Calculated properties

compound  space group  functional  remark  result
K2CoCl2F4  C2/m  r²SCAN+U  the magnetic order is undecided  largest site-resolved magnetic moment 1.05 μB; magnetisation μ_0M 0.00 T; min(E_non-FM) − E_FM 0.0 meV per magnetic atom
rhombohedral Os3Ir2Cu3  R3m, no. 160  DFT-r2SCAN  -  ρ 17.78 g/cm³; E_hull (compound itself excluded from the hull) 47 meV/atom; energy of cohesion 6.24 eV atom⁻¹; electronic density of states at the Fermi level N(E_F) 0.72 per eV per atom
hexagonal caesium manganese bromide  P63/mmc, no. 194  r²SCAN+U  -  ΔH_f -1.64 eV atom⁻¹
tetragonal BeGa2S4  I-42m, no. 121  DD-RSH-CAM with spin-orbit coupling  -  calculated band-gap energy 3.97 eV